{"formula": "In5PSb4", "sg": "I-4", "xc": "SevenNet-0 (machine-learned potential)", "energy of formation [eV per atom]": -0.1}
{"formula": "tetragonal Ca-La-Zn compound CaLaZn", "sg": "I4mm", "xc": "DFT-r2SCAN", "energy of formation [eV per atom]": -0.2}
{"formula": "SmIr2Sn2", "sg": "I4/mmm", "xc": "DFT-r2SCAN", "energy of formation [eV per atom]": -0.5}
{"formula": "Ta6Mn4CoPd", "sg": "I4/mmm", "xc": "PET-OMat-S (machine-learned potential)", "energy of formation [eV per atom]": -0.2}
{"formula": "monoclinic Sc2InAlGa2N6", "sg": "Pm", "xc": "DFT-HSE06", "energy of formation [eV per atom]": -0.8}
{"formula": "Rb2SeI6", "sg": "Fm-3m", "xc": "DFT-r2SCAN", "energy of formation [eV per atom]": -0.9}
{"formula": "monoclinic TiTe2S", "sg": "P21/m", "xc": "r²SCAN+D3(BJ)-ATM", "energy of formation [eV per atom]": -0.8}
{"formula": "BaGeO3", "sg": "P212121", "xc": "DFT-PBEsol", "energy of formation [eV per atom]": -2.3}